DFT results

Ga₂InSe₂Te (space group Cm), sheet, 1 monolayer by PBEsol+D3(BJ) (remark: doubtful) -> valence band maximum below the vacuum level 5.24 eV
H₂HfSe (space group R3m), neutral hafnium monovacancy, 32-atom simulation cell by PBEsol (remark: doubtful) -> cell spin magnetic moment 0.444 Bohr magnetons, largest local spin magnetic moment μ_spin 0.113 Bohr magnetons
AlCGaTi₆ (space group F-43m) by SevenNet-l3i5 (machine-learned potential) -> volume per atom 15.6 Å3/atom
Mg₂N₃P (space group Cmc2₁), selenium replacing phosphorus, 1 out of 6 by PBEsol+SOC -> cell spin magnetic moment 0.999 Bohr magnetons, largest local spin magnetic moment μ_spin 0.302 Bohr magnetons, max. abs. orbital moment on a single atom 0.003 Bohr magnetons
Ca₃In₁₂Mg (space group P4/mmm), neutral indium monovacancy (site 5 of 5), 32-atom simulation cell by HSE06 -> D(E) averaged from about 0.4 eV below to about 0.4 eV above EF 0.449 states/eV per atom
Cd₄SSeTe₂ (space group I-42m), arsenic replacing selenium, 1 out of 4 by PBEsol (remark: doubtful) -> cell spin magnetic moment 0.006 Bohr magnetons, largest local spin magnetic moment μ_spin 0.001 Bohr magnetons
Ta2VO6 (space group C2/m), S substituting for O (next to 1 Ta), 1 in 24 by HSE06 -> lattice parameter a 9.911 Å, lattice parameter b 3.764 Å, c lattice constant 6.831 Å, mean separation between the doped site and its nearest neighbour (NN) 2.271 Å, ΔV/V (per-atom volumes) 1.748 %
AuCuMg₄ (space group I422) by LDA -> D(E) averaged from about 0.4 eV below to about 0.4 eV above EF 0.358 states/eV per atom
AlCu₅Zn₂ (space group I4/mmm), (100) facet, film thickness 3.7 Å by HSE12s -> computed bandgap energy 0.00 eV
CoGe₂Hf₃ (space group Pnma) by PET-OMat-S (machine-learned potential) -> volume per atom 17.9 Å3/atom
As₃La₈Se₅ (space group R-3m) by optB88-vdW -> D(E) averaged from about 0.4 eV below to about 0.4 eV above EF 0.526 states/eV per atom
SSb₂SeTe (space group C2/m), sheet, 3-layer by rVV10 (remark: doubtful: the gap is so narrow that the bands may be crossed or inverted) -> computed bandgap energy 0.08 eV
Al₆FeZn₂ (space group P31m), magnesium replacing zinc, 1 out of 12 by HSE06 -> D(E) averaged from about 0.4 eV below to about 0.4 eV above EF 0.312 states/eV per atom
Bi₂Pd (space group Pa-3), neutral bismuth monovacancy, supercell size: 24 atoms, chemical potential limit: Bi-rich by PBEsol -> formation energy 1.73 eV
Br₄Cd₂Cl₄K₃Rb (space group Amm2) by HSE06 -> average distance between K and its 9 nearest neighbours 3.569 Å
MnO₆Sr₂Zr (space group Fm-3m) by HSE06 (remark: not the ground state) -> VRH shear modulus G 112.0 GPa, aggregate Young's modulus Y (VRH) 279.2 GPa, C11 361.6 GPa, C12 94.57 GPa, C44 99.57 GPa, largest local spin magnetic moment μ_spin 2.707 Bohr magnetons
delta-Al3Ni2 (space group P-3m1), Mo substituting for Al (6-fold site), 1 in 18 by HSE06 (remark: doubtful) -> substitution energy 3.37 eV
Ga₃In₂Sb₅ (space group I-4m2) by r2SCAN+rVV10 (remark: doubtful: the gap is so narrow that the bands may be crossed or inverted) -> computed minimum direct energy gap 0.115 eV [observed: Ga0.6In0.4Sb (alloy, F-43m): band gap = 0.4 eV (polycrystal, 300 K, electrical and optical)]
Ge₃O₈Sn (space group C2/m), vanadium replacing germanium (site 2 of 2), 1 out of 9 by PBE0-1/3 -> computed largest energy gap near the Fermi level 5.115 eV, computed gap between the highest occupied and lowest unoccupied levels 5.115 eV, cell spin magnetic moment 1 Bohr magnetons, largest local spin magnetic moment μ_spin 0.872 Bohr magnetons
dilithium manganese silicate (space group Pmn2₁), copper replacing manganese, 1 out of 4 by mTASK -> cell spin magnetic moment 16 Bohr magnetons, largest local spin magnetic moment μ_spin 4.618 Bohr magnetons
niobium oxydibromide (space group C2), sheet, 2-layer by HISS -> computed minimum direct energy gap 2.549 eV
Ca₂O₄Pt (space group Pbam), fluorine replacing oxygen (next to 2 Pt), 1 out of 16 by r2SCAN0 -> computed largest energy gap near the Fermi level 3.331 eV, computed gap between the highest occupied and lowest unoccupied levels 3.331 eV, cell spin magnetic moment 1 Bohr magnetons, largest local spin magnetic moment μ_spin 0.551 Bohr magnetons
InAl3B2P6 (space group P1), Sn substituting for In, 1 in 4 by r2SCAN -> substitution energy 1.21 eV
La8AsSe4S3 (space group R-3m), Sr substituting for La (next to 3 S and 3 Se), 1 in 16 by PBEsol -> substitution energy 0.23 eV